Simulation summary

crystal	symmetry	theory	volume [Å³ per atom]
Mg2SnSiN4	I-42m	r2SCAN+D3(BJ)	11.9